First-principles data

formula & functional & remark & result \\
\hline
InGaP2(100) [zincblende (110)] covered by SiB3(110) & r2SCAN+rVV10 & - & work of separation W_sep 2.07 J/m²; minimum interfacial distance 1.94 angstrom; interfacial dipole -0.845 eV \\
La2Si2O7(011) covered by LuMg(100) & r2SCAN+rVV10 & - & minimum interfacial distance 2.13 angstrom; interfacial dipole 3.27 eV \\
In(101) on MgF2(110) (rutile structure) & r2SCAN+rVV10 & this method failed a lab check: a work of adhesion's change between two substrates & work of separation W_sep 0.400 J/m²; adhesion work (no more than twice the surface energy of the metal) 0.404 J/m²; Young–Dupré contact angle 103 degrees \\
Ag(100)/RuSi(100) Schottky contact & r2SCAN+rVV10 with HSE06 band edges & this method failed a lab check: a barrier's change between two metals on one substrate & ΦBn 0.428 eV; ΦBp 0.268 eV \\
Ni(111) on BaO(001) (rock salt structure) & r2SCAN+rVV10 with HSE06 band edges & - & ΦBn 1.33 eV \\
R3m BaTiO3(11-20) on Fd-3m ZnGa2O4(110) & r2SCAN+rVV10 & - & work of separation W_sep 2.48 J/m²; minimum interfacial distance 1.88 angstrom; interfacial dipole -1.26 eV \\
Re3Zr on amorphous Al2O3 & DFT-r2SCAN & a learned potential made the glass & vacuum WF of the gate electrode with the dielectric removed 3.55 eV; rigid work of separation 2.88 J/m² \\
Fm-3m Pt(110) on F-43m LiZnN(110) & r2SCAN+rVV10 & - & minimum interfacial distance 2.10 angstrom; interfacial dipole 1.90 eV \\
YInO3(10-10) on YNiBi(100) & r2SCAN+rVV10 with HSE06 band edges & - & VBO (YInO3 relative to YNiBi) -3.55 eV; CBO (YInO3 relative to YNiBi) -0.193 eV \\
F-43m ZnSe(100) on Fm-3m CaS(100) & r2SCAN+rVV10 with HSE06 band edges & - & VBO (ZnSe relative to CaS) 0.881 eV; CBO (ZnSe relative to CaS) -0.173 eV \\
CaGa2As2(10-14) on c-BN(110) & r2SCAN+rVV10 with HSE06 band edges & - & VBO (CaGa2As2 relative to BN) 4.66 eV; CBO (CaGa2As2 relative to BN) -0.727 eV \\
P42/nmc HfO2(001) on C2/m MgV2O6(10-1) & r2SCAN+rVV10 & - & work of separation W_sep 0.733 J/m²; minimum interfacial distance 2.06 angstrom; interfacial dipole 0.493 eV \\